Al2InAs2Sb [I-4m2] by OFR2 → calculated largest energy gap near the Fermi level 0.838 eV, calculated HOMO-LUMO gap 0.838 eV
palladium germanide (Pd8Ge) [I4/mmm], neutral Ge_Pd (next to 2 Ge and 10 Pd), 27-site supercell, μ_Pd at the Pd-rich limit by DFT-HSE06 (remark: doubtful: it includes the strain energy of another functional's geometry) → ΔEf 0.3 eV
Ga3In2As3Sb2 [Cm] by DFT-PBEsol → mean atomic volume 27 Å³/atom
bismuth gallium oxide (BiGaO3) [P2_1/c], (001) face, film thickness 3.8 Å by HISS+SOC → VBM depth below vacuum 7.2 eV
platinum palladium boride (Pt2PdB) [Cmcm] by DFT-HSE06 → calculated electronic band gap 0.0 eV
nickel antimonide (Ni3Sb) [I4/mmm], (100) face, film thickness 7.3 Å by DFT-PBEsol → work function Φ 4.7 eV
Sc4C2F3, N_C in a sheet, site fraction 1/8 by DFT (LDA) → density of states within about 0.4 eV of the Fermi energy 0.304 states/eV per atom
L12 Ni3Ge [Pm-3m] by PBEsol+DMFT → largest long-lived d-shell local moment in the paramagnetic state 0.086 μ_B, largest equal-time local magnetic moment of any d shell 1.004 μ_B
intermetallic MnPd2Ga, (100)-oriented slab, t_film ≈ 8 Å, surface ∥ parent {110}_tet, Al replacing the outermost Ga by DFT-r2SCAN → calculated electronic band gap 0.0 eV
intermetallic Ag2In2Sn [P4/mbm], (100) face, film thickness 4.1 Å by DFT-PBEsol → mean nearest-neighbour distance 2.968 angstrom, distance between the top and bottom atomic planes of the slab 2.390 angstrom, smallest interatomic separation 2.897 angstrom
intermetallic TiCoAgAl [P4mm], (110) face, film thickness 16.1 Å by DFT-PBEsol → work function Φ 4.3 eV
beryllium zinc oxide (BeZn3O4) [Pmn2_1], Ga_Zn (site 2 of 2), site fraction 1/12 by DFT-r2SCAN → energy of substitution 0.6 eV
Zn3Cd2STe4 [R3m], (11-20) face, film thickness 4.3 Å by HISS → calculated electronic band gap 3.4 eV
In2Al2AsSb3 [Pm] by DFT (LDA) (remark: doubtful: the k-points may have missed a band edge, or a crossing of bands) → calculated HOMO-LUMO gap 0.145 eV
Ba2Mg6In [C2/m], (100) surface, 21.2 Å film by DFT-HSE06 (remark: doubtful) → density of states within about 0.2 eV of the Fermi energy 0.499 states/eV per atom
TiIn [Pmma], (110) surface, 10.2 Å film by r2SCAN+SOC → calculated electronic band gap 0.0 eV
NiCu3Al6 [P3m1] by r2SCAN-L → density of states within about 0.4 eV of the Fermi energy 0.245 states/eV per atom
Sc2HfZrRh12 [I4/mmm] by DFT-r2SCAN → enthalpy of formation -0.7 eV/atom
intermetallic Y2PtIn, (110)-oriented slab, approximately 10 Å thick, indexed in the ordered unit cell, with Al on the outermost In sites by DFT-HSE06 → work function Φ 3.4 eV
intermetallic RhRu3Ni2 [Pm] by SOGGA → calculated electronic band gap 0.0 eV
purple gold (AuAl2) by DFT-HSE06 (remark: doubtful: it includes the strain energy of another functional's geometry) → enthalpy of formation -0.5 eV/atom; vs measured: formation enthalpy = -30.2 kcal/mol (298 K)
TiFeIrGa [F-43m], Pd substituting for Ir, 1 in 8 by DFT-PBEsol (remark: doubtful: the moment doesn't fit the electron count, so bands are partly filled on this k-mesh) → density of states within about 0.4 eV of the Fermi energy 0.397 states/eV per atom, near-EF spin polarization 7.85 %, total spin moment ms of the cell 0.625 μ_B, largest single-site spin moment (m_max) 0.125 μ_B
intermetallic Ti5Sn [Cmmm], (100) face, film thickness 8.0 Å by DFT-r2SCAN → density of states within about 0.2 eV of the Fermi energy 1.160 states/eV per atom
intermetallic AuIn8 [I4/mmm], (100) face, film thickness 14.7 Å by DFT-HSE06 → work function Φ 3.9 eV